Si(Sc) in a sheet of ScTeCl (8.33% Si-doped, at an in-plane biaxial strain of +1%) was studied in GGA-PBE (remark: doubtful), where its ionization potential equals 4.82 eV.

Within LDA, niobium nitride (Nb₄N₃) (Fmmm) is found to have a lattice parameter a of 6.134 Å, a length of lattice vector b of 6.140 Å, a unit-cell edge length c of 8.536 Å, a crystal density of 8.546 g/cm3, an average nearest-neighbor distance of 2.145 Å and a mean separation ⟨d⟩ between nitrogen and its 6 closest neighbors of 2.161 Å. As measured, NbN0.75 (alloy, γ, I4/mmm) has a density of 8.32 g/cm³ (pycnometric).